GGA-PBEsol gives the band of the rock of CH3 bonded to Si (the highest in wavenumber of 3 such; 3 modes per cell) at the reacting site after the step N-H* + SiMe3(NMe2) → N-SiMe3* + HNMe2 on (2×1)-reconstructed Si(100) surface with each dimer capped by one NH2 and one H and all NH2 on the same side of the row (computational cell 1.2 nm² in area) (remark: not checked against measurements; the product may have lower forms; rough, from few k-points) an in-plane IR intensity per cell (x + y) of 340 km/mol.
GGA-PBEsol gives the band of the umbrella of CH3 bonded to N (mixed with the antisymmetric deformation of CH3 bonded to N; 7 modes per cell) at the reacting site after the step Mg-O-H* + Hf(NMe2)4 → Mg-O-Hf(NMe2)3* + HNMe2 (earlier: MgCp2 binds at O-H and loses Cp as CpH, then H2O replaces the grafted group's Cp with OH, releasing CpH) on Q³ α-cristobalite SiO2(101) surface (4.9 SiOH nm⁻²) (computational cell 1.6 nm² in area) (remark: not checked against measurements; the product may have lower forms) an infrared band strength per cell for out-of-plane polarisation of 2.5 km/mol.
GGA-PBEsol gives the band of the rock of CH3 bonded to C (mixed with the C-C stretch of CH3 bonded to C; the 3rd highest in wavenumber of 3 such; 2 modes per cell) at the reacting site before the step O-H* + O-SiH2(NHtBu)* → (O)2SiH2* + tBuNH2 (earlier: SiH2(NHtBu)2 binds at O-H and loses NHtBu as tBuNH2) on amorphous InGaZnO4 surface model (OH coverage = 6.9 nm⁻²) (computational cell 1.2 nm² in area) (remark: not checked against measurements; one small patch, and a learned potential made the glass) an infrared band strength per cell for out-of-plane polarisation of 1.1 km/mol.
rev-vdW-DF2 predicts that the band of the antisymmetric N-H stretch of weakly hydrogen-bonded NH2 bonded to Si (5 modes per cell) at the reacting site before the step N-MoF5* + N2H4 → N-MoF4(NHNH2)* + HF (earlier: MoF6 binds at N-H and loses F as HF; one surface proton had also moved) on β-Si3N4(0001) with 6.0 NH2 and 6.0 NH per nm² (1.5 nm² cell) (remark: not checked against measurements) has an infrared band strength per cell for out-of-plane polarisation of 13 km/mol.
r2SCAN+rVV10 gives the band of the rock of CH3 bonded to Si (mixed with the bend of OH bonded to two Al; 4 modes per cell) at the reacting site before the step O-H* + O-SiMe2(NMe2)* → (O)2SiMe2* + HNMe2 (earlier: SiMe2(NMe2)2 binds at O-H and loses NMe2 as HNMe2) on surface-hydroxylated α-Al2O3(0001) with bridge-bonded OH at an areal density of 15.3 nm⁻² (computational cell 1.4 nm² in area) (remark: not checked against measurements) an infrared band strength per cell for out-of-plane polarisation of 9.1 km/mol.